First-principles data

Compound; Space group; Method; Result
Mn2O3(OH); Pmc21; HSE06 hybrid DFT; max. abs. magnetic moment per Mn atom (within atomic spheres) 3.30 μ_B
ordered Ta0.1Nb0.9; P4/mmm, #123; r2SCAN meta-GGA; average volume per atom 18.0 Å3/atom
yttrium cobalt telluride Y6CoTe5; C2/m, #12; r2SCAN+rVV10; average volume per atom 28.6 Å3/atom
rubidium sodium silver chloride RbNaAgCl3; P21/m, #11; r2SCAN+rVV10; "electric field gradient Vzz at Rb 2.00 ×10²¹ V/m²; electric field gradient asymmetry η at the rubidium nucleus 0.42; absolute value of the nuclear quadrupole coupling constant of rubidium 6.45 MHz; frequency of the uppermost Rb NQR line 3.32 MHz; electric field gradient Vzz at Na -0.39 ×10²¹ V/m²; electric field gradient asymmetry η at the sodium nucleus 0.86"
intermetallic CrRu5Al4; P4/mmm, #123; r2SCAN meta-GGA; E_form -0.57 eV per atom
palladium aluminum germanide Pd7AlGe2; I4/mmm, #139; r2SCAN meta-GGA; "absorption cross section per particle volume (C_abs/V) for a small sphere immersed in water, 400 to 700 nm 19 μm²/μm³; absorption cross section per particle volume (C_abs/V) for a small sphere immersed in water, 700 to 1350 nm 4.6 μm²/μm³"
YbOs2Si2; I4/mmm; r2SCAN meta-GGA; "ε2 at 0.5 eV excluding the intraband (Drude) term 79; ε2 at 0.75 eV excluding the intraband (Drude) term 45; ε2 at 1 eV excluding the intraband (Drude) term 24; ε2 at 1.25 eV excluding the intraband (Drude) term 17; ε2 at 1.5 eV excluding the intraband (Drude) term 14; ε2 at 2 eV excluding the intraband (Drude) term 11"
zinc plutonium fluoride ZnPu2F8; C2/m, #12; HSE06 hybrid DFT; calculated direct gap Eg^dir 3.78 eV